First-principles data

Within DFT-r2SCAN, Na$_{2}$NiSe$_{2}$ (Cmc2$_{1}$) is found to have a net magnetization of 0.0 Bohr magnetons per atom.